Formula & Method & O-H distance in the transition state (breaking bond) [Å] & Magnitude of the transition state's imaginary frequency (rigid slab) [cm-1] & Net Bader charge on the adsorbate in the transition state [e] & Zero-point correction to the forward barrier [eV] \\
\hline
the reaction CHOH* → HCO* + H* on Al/Rh-terminated RhAl(110) & rev-vdW-DF2 & 1.29 & 1216 & -0.23 & -0.19 \\